First-principles data

Nb3Pd, (010) film, about 9 Å thick ({110} on the underlying cubic axes), with Cr for the outermost Nb / r2SCAN (remark: doubtful: the run may have ended in a false, metastable or unconverged electronic or spin state) / magnetic moment per atom 1.46 μB/atom
MgCeSn2 in I-42m, #121 / PBEsol / magnetic moment per atom 0.20 μB/atom
FeWO4Cl in P4/nmm, #129, two-dimensional structure, number of layers: 1 / HISS (remark: not the ground state) / magnetic moment per atom 0.71 μB/atom
CoPt3Ni2 in C2/m, #12 / rev-vdW-DF2 / magnetic moment per atom 0.70 μB/atom
FeIr4Zn, (110)-oriented film, ca. 8 Å thick / PBEsol (remark: not the ground state) / magnetic moment per atom 0.40 μB/atom
Y3NpH8 in Pm-3m, #221 / r2SCAN (remark: not the ground state; doubtful: the cells may be in different spin or electronic states, so their differences needn't come from the stated change) / magnetic moment per atom 0.34 μB/atom
Fe2Co(1 1 0) surface in I4/mmm, #139, 5.9 Å thick layer / PBEsol / magnetic moment per atom 2.38 μB/atom
Pt5In, (010)-oriented film, thickness ≈ 12 Å, Ni substituted for the outermost Pt / HISS / magnetic moment per atom 0.35 μB/atom
Fe6Ga(0001) surface in R-3m, #166, 11.4 Å thick layer / HSE06 / magnetic moment per atom 2.46 μB/atom
Ir12CoRu2 in I4/m, #87 / r2SCAN / magnetic moment per atom 0.15 μB/atom
PdNi4 in C2/m / r2SCAN / magnetic moment per atom 0.66 μB/atom
PrNi2In in Pmma, #51 / r2SCAN / magnetic moment per atom 0.54 μB/atom